Computed values

CaPdPt2O6 (Cmmm) by DFT (r2SCAN) -> K/G 2.90, longitudinal wave speed c_L 5.76 km/s, transverse sound velocity 2.80 km/s, mean sound velocity v_m 3.14 km/s, Debye temperature 411 K, κ_ph,min 1.2 W/m-K